Formula & Symmetry & Case & Functional & Remark & E_vac − E_F [eV] \\
\hline
NiNb2S4Se2 & - & sheet & GGA-PBEsol & doubtful & 5.39 \\
Co₇Nb₂ & - & (001) film, about 12 Å thick & WC & - & 4.63 \\
Zr4PtCu & - & (100) film, about 10 Å thick, with Nb for the outermost Zr & r2SCAN meta-GGA & - & 3.94 \\
GaTiZnZr & I4̄m2 & (100) facet, 8.3 Å film & r2SCAN meta-GGA & - & 3.96 \\